Simulation summary

r²SCAN gives Y₂Zr₇P₁₀ (C2/m) a volume of 20.3 Å3/atom.

QSGW with the vertex predicts that orthorhombic ZnSiN₂ has a quasiparticle band gap from QSGW including vertex corrections of 5.75 eV and a minimum direct band gap from QSGW with vertex corrections of 6.08 eV.

r²SCAN predicts that the (001) facet of Li₄RhH₄ (I4/m) has a surface formation energy of 0.67 J/m².

HSE06 gives Ag₂Si₂O₅ (Pbcm) a computed band gap of 2.83 eV.